Simulation summary

formula  symmetry  system  functional  remark  result
tetragonal Hg$_{2}$STe  P$\bar{4}$m2  -  PBEsol  -  volume per atom 29.7 Å3/atom
VSn2S6  P-3m1  at 2 GPa  r2SCAN  -  net magnetic moment μ 0.11 Bohr magnetons per atom
monoclinic Li$_{2}$H$_{2}$OS  Pm  -  SevenNet-l3i5+D3(BJ) (machine-learned potential)  -  volume per atom 10.5 Å3/atom
monoclinic In$_{3}$Au$_{5}$Se$_{4}$  C2/m  -  PBE  doubtful  unit-cell edge length c 6.592 angstrom
ZrNCl  -  sheet  LDA  -  electron affinity (EA) 5.05 eV
D022 zirconium trialuminide  -  -  PBEsol  -  volume per atom 17.3 Å3/atom
trigonal tin diselenide  P$\bar{3}$m1  using the PtSe$_{2}$ cell parameters  LDA (VWN)  -  D(E) averaged from about 0.2 eV below to about 0.2 eV above E$_{F}$ 0.336 states/eV per atom
ScIn2Al3N6  P31m  -  LDA  doubtful: it includes the strain energy of another functional's geometry  formation energy from the elements -1.19 eV atom⁻¹